triclinic La2Ru2Tm3 (P-1, triclinic) by r2SCAN meta-GGA => enthalpy of formation -0.37 eV atom⁻¹
tetragonal lanthanum vanadate (I41/a, tetragonal) by r2SCAN meta-GGA => enthalpy of formation -3.27 eV atom⁻¹
Y5Bi2InS12 (C2/c) by HSE06 hybrid DFT => enthalpy of formation -1.61 eV atom⁻¹
Ti13W2O32 (C2) by r2SCAN+rVV10 => enthalpy of formation -3.17 eV atom⁻¹
cubic Li3Mn5Pt4Sn4 (P-43m, cubic) by r2SCAN meta-GGA => enthalpy of formation -0.55 eV atom⁻¹
tetragonal ordered Rb0.5Na0.5InTe2 (P4/mcc, tetragonal) by r2SCAN+rVV10 => enthalpy of formation -0.81 eV atom⁻¹
trigonal Be4Si2Zr3 (P-3m1, trigonal) by r2SCAN meta-GGA => enthalpy of formation -0.58 eV atom⁻¹
triclinic Fe9H9NO38Si13 (P1, triclinic) by r2SCAN+U+rVV10 => enthalpy of formation -2.25 eV atom⁻¹
cubic Rh2Sb (Fm-3m, cubic) by r2SCAN meta-GGA => enthalpy of formation -0.36 eV atom⁻¹
NiPt2Bi3 (P63/mmc) by r2SCAN meta-GGA => enthalpy of formation -0.18 eV atom⁻¹
rhombohedral Au2N2Zr3 (R-3m, rhombohedral) by r2SCAN meta-GGA => enthalpy of formation -1.26 eV atom⁻¹
tetragonal Bi2OSr4 (I4/mmm, tetragonal) by r2SCAN+rVV10 => enthalpy of formation -1.42 eV atom⁻¹